Calculated properties

Crystal; Space group; Theory; Remark; ΔE_mix vs. P321 La3Ga5SnO14 and P321 La3Al5SnO14 [meV per atom]
La3Al4GaSnO14; C2; r2SCANh; doubtful: it includes the strain energy of another functional's geometry; -1.033
La3AlGa4SnO14; P3, trigonal; PBEsol; -; 0.374